Simulation summary

According to PBEsol, Co substituting for Cu in Cu3NbS3Se (R3m) (1 in 12) has a substitutional energy of 0.63 eV.
At the PBEsol level, In3Sn (#139) shows a lowest optical phonon frequency at Γ (imaginary shown as negative) of 45.42 cm⁻¹.
According to r²SCAN+SOC, Bi_As (site 5 of 7) in InGa6As7 (#8) (sublattice concentration 1/21) (remark: doubtful: it includes the strain energy of another functional's geometry) has a substitutional energy of 1.29 eV.
According to rMS-RPBEl, Cd3ZnSe4 (#121) has a volume of 27.9 Å³/atom.
At the optB86b-vdW level, Ge4SeTe3 (#13) (remark: doubtful: it includes the strain energy of another functional's geometry) shows a ΔHf of -0.15 eV/atom.
According to PET-MAD-S 1.6+D3(BJ) (machine-learned potential), MoSeTe (#58) has a lowest optical phonon frequency at Γ (imaginary shown as negative) of 20.73 cm⁻¹.
According to PBEsol, VP4(0 0 1) (#12) (9.8 Å thick film) has a WF of 5.15 eV.
At the PET-OMat-S+D3(BJ) (machine-learned potential) level, BaCuAs (#109) shows a ΔHf of -0.68 eV/atom.
At the HSE06 level, Al_Zn (next to 6 Ag and 2 Au) in AuAg5Zn6 (#65) (sublattice concentration 1/18) shows a substitutional energy of -0.13 eV.
According to r2SCAN, Ta2Nb3VN6 (P-6m2) has a lattice parameter a of 2.939 Å and a c-axis length of 16.55 Å.
According to HISS, Li2YO6I(11-20) (#148) (5.1 Å thick film) has a CBM depth below vacuum of 4.03 eV.
At the BLYP level, V4C3 (#166) shows a D(E) averaged from about 0.2 eV below to about 0.2 eV above EF of 0.503 states/eV per atom.
According to rev-vdW-DF2, the (10-11) surface of Sr4S3 (R-3m) (3.6 Å film) has a calculated E_gap of 0.00 eV.
At the PBEsol level, a (110)-oriented film of BeSnSb2 (~11 Å thick, indexed on the ordered crystal's axes, outermost Sb replaced by As) shows an ionization energy of 4.70 eV.
At the HSE06 level, a neutral Cd-on-Zn antisite (site 1 of 2) in Cd2ZnS2Se (Cm) (24-atom cell, from the pure elements) shows a formation energy E_f of 0.27 eV.
According to r2SCAN, Co substituting for Cu in PtCuTe4 (P2/m) (1 in 8) has a substitutional energy of -0.38 eV.
At the LDA level, a 2D sheet of tolbachite (CuCl2) (#12) (thickness of 2 layers) (remark: doubtful) shows a WF of 6.88 eV.
At the r2SCAN level, RuCrO4(0 1 0) (#65) (9.6 Å thick film) (remark: doubtful) shows a mean nearest-neighbour distance of 1.885 Å, a vertical distance between the film's topmost and bottommost nuclei of 8.965 Å and a shortest interatomic distance d_min of 1.794 Å.
At the r²SCAN+D3(BJ) level, VMo2TaS8 (#25) shows a D(E) averaged from about 0.4 eV below to about 0.4 eV above EF of 0.470 states/eV per atom.
At the HSE06 level, neutral N_i in Nb3Mo3SnGe (#146) (32-atom supercell) shows a D(E) averaged from about 0.4 eV below to about 0.4 eV above EF of 0.334 states/eV per atom.
At the PBEsol level, VPt6Pd (#123) shows a volume of 14.6 Å³/atom.
At the PBEsol level, neutral V_Zr in Zr2MoSi6 (#21) (36-atom supercell) shows a D(E) averaged from about 0.4 eV below to about 0.4 eV above EF of 0.349 states/eV per atom.
According to r2SCAN, Zn3Sb2 (#2) has a lattice parameter a of 4.433 Å, a lattice parameter b of 7.622 Å and a c-axis length of 8.550 Å.
At the rev-vdW-DF2 level, Si_S in 2H-NbS2 (sublattice concentration 1/16) (remark: doubtful: it includes the strain energy of another functional's geometry) shows a substitutional energy of 2.47 eV.